Calculated properties

## Al12Mo2NbTi [I4/mmm]
r²SCAN results
lattice parameter a: 5.378 Å
cell parameter along the c axis: 16.84 Å

## Rh2NiPt2Co2 [Pm]
r²SCAN results
density of states within about 0.4 eV of the Fermi energy: 1.085 states/eV per atom
near-E_F spin polarization: -37.52 %
largest on-site spin moment: 2.086 μ_B

## BiSnAg2Au2 [I4mm], neutral Au-on-Bi antisite defect, 30-atom cell, from the pure elements
SG4 results
remark: doubtful: it includes the strain energy of another functional's geometry
E_form: 0.68 eV

## RbNiBr3 [P63/mmc], (10-10) surface, 12.5 Å film
WC results
remark: not the ground state; doubtful: it includes the strain energy of another functional's geometry
surface energy per unit area: 0.13 J/m²

## Sr2Ca2Zn3 [R-3m], (10-11) surface, 8.9 Å film
HSE12 results
calculated band gap: 0.00 eV

## Pd7LaAs2(100) slab [I4/mmm], 8.3 Å film
PBEsol results
surface energy per unit area: 1.20 J/m²

## PtCs2F6(11-20) slab [P-3m1], 12.4 Å film
HSE03 results
calculated band gap: 4.16 eV

## Ba2RhPdGa [P4/nmm], (101) surface, 8.5 Å film
HSE12 results
WF: 2.73 eV

## ordered Zr0.75Ti0.25N [C2/m], O atom occupying a N lattice site (next to 2 Ti and 4 Zr), 25% O
r²SCAN results
lattice parameter a: 10.59 Å
lattice parameter b: 3.209 Å
cell parameter along the c axis: 5.527 Å
average distance from the dopant site to its 6 nearest neighbors: 2.345 Å
relative change in volume per atom: 0.630 %

## GaPtCa(11-20) slab [P-6m2], 4.3 Å film
PBEsol results
surface energy per unit area: 1.02 J/m²

## ThNAt [P4/nmm], sheet, 2 layers
MS0 results
effective mass of electrons: 0.54 mₑ

## ZrScPSe [R3m], neutral missing Se atom, 52-atom cell
HSE06 results
density of states within about 0.4 eV of the Fermi energy: 0.291 states/eV per atom

## AlNa3F6 [P2_1/c], neutral missing F atom (site 3 of 3), 40-atom cell
HSE06 results
calculated max. energy gap near E_F: 6.388 eV
calculated HOMO-LUMO energy gap ΔE_HL: 1.868 eV
cell spin magnetic moment: 1 μ_B
largest on-site spin moment: 0.055 μ_B

## Zr2Pt3Se10 [C2/m]
rVV10 results
remark: without LO-TO splitting
top zone-centre optical mode: 247 cm⁻¹

## tetragonal MoBaO4, Ga atom occupying a Mo lattice site, 25% Ga
HSE06 results
cell spin magnetic moment: 3 μ_B

## Al5Co6Ti(010) slab [Cmmm], 12.0 Å film
SOGGA results
remark: doubtful: it includes the strain energy of another functional's geometry
surface energy per unit area: 2.37 J/m²